Calculated properties

NiZrF6 (Fm-3m, No. 225), (001) in-plane biaxial strain of +1.5%, no out-of-plane cell relaxation
functional: PBEsol
lowest zone-centre optic mode frequency (negative when imaginary): 50.53 cm-1

Rh3Ni (P-6m2, No. 187)
functional: PET-OMat-S (machine-learned potential)
remark: not the ground state
lowest zone-centre optic mode frequency (negative when imaginary): 91.06 cm-1

Rb2CdF2Cl2 (I4/mmm), at 3 GPa
functional: vdW-DF3-opt2
lowest zone-centre optic mode frequency (negative when imaginary): 58.24 cm-1

L12 zirconium trialuminide, at p = 12 GPa
functional: HSE06
lowest zone-centre optic mode frequency (negative when imaginary): 252.3 cm-1

strontium stannate (C2/m, No. 12)
functional: PBEsol
lowest zone-centre optic mode frequency (negative when imaginary): 59.17 cm-1
one-third of the trace of the high-frequency dielectric tensor: 3.932
mean long-wavelength refractive index: 1.983

Mo2Ru3Cu2Rh (Amm2, No. 38)
functional: PBEsol
lowest zone-centre optic mode frequency (negative when imaginary): 101.8 cm-1
dimensionless electron–phonon coupling λel-ph: 0.436
electron MFP at 300 K: 5.481 nm

BaLaCuSe3 (Cmcm, No. 63)
functional: PBEsol
lowest zone-centre optic mode frequency (negative when imaginary): 42.41 cm-1
one-third of the trace of the high-frequency dielectric tensor: 7.654
mean long-wavelength refractive index: 2.767

Al3P2As (I-4m2, No. 119)
functional: PET-OMat-S (machine-learned potential)
lowest zone-centre optic mode frequency (negative when imaginary): 103.2 cm-1
mean κ_lat (T = 300 K): 44.69 W/m·K
κL (⊥ c, 300 K): 50.77 W/m·K
orientation-averaged phonon thermal conductivity at 300 K for isotopically pure material: 44.69 W/m·K